Task: estimate the r2SCAN+rVV10 result for Pm-3m YZn(110) on F-43m SiC(110).
Answer: shortest nearest-neighbour distance across the interface 2.28 angstrom and potential step due to the interface dipole -1.23 eV

Q: What does r2SCAN with HSE06 band edges give for the interface between Tl3Lu and amorphous HfO2 (remark: a learned potential made the glass; doubtful)?
A: The hole injection barrier is 4.42 eV.

Q: What does r2SCAN+rVV10 give for Ti(0001)/Sr-terminated SrHfO3(010) (orthorhombic perovskite structure)?
A: The interfacial separation is 2.48 angstrom.

Q: What does r2SCAN+rVV10 with HSE06 band edges give for an orthorhombic SrY2O4(100)/hexagonal CdS(10-10) stack?
A: The valence band offset of SrY2O4 with respect to CdS is 0.301 eV and the conduction band offset of SrY2O4 with respect to CdS is 3.41 eV.

Task: estimate the r2SCAN+rVV10 with HSE06 band edges result for a cubic Xe(110)/cubic Cu2O(110) stack.
Answer: valence band offset of Xe with respect to Cu2O -4.28 eV and conduction band offset of Xe with respect to Cu2O 0.737 eV

Task: estimate the r2SCAN+rVV10 result for α-RbN3 in I4/mcm.
Answer: volumetric mass density 2.95 g/cm³, energy relative to the most stable decomposition products -36 meV atom⁻¹ and cohesive energy 4.04 eV/atom
When it is measured, the density is 2.79 g/cm³.

Q: What does r2SCAN+rVV10 give for the orthorhombic ZrGe2(001)/cubic Cu(100) interface, lattice match 2?
A: The work of separation (WoS) is 2.63 J/m², the shortest nearest-neighbour distance across the interface is 2.34 angstrom and the contact potential is -0.325 eV.

Task: estimate the HSE06 + spin-orbit coupling result for Al0.6875Ga0.3125Sb/CdSe on GaSb(110) (remark: this method failed a lab check: barrier for electrons).
Answer: conduction band offset of CdSe with respect to Al0.6875Ga0.3125Sb -1.25 eV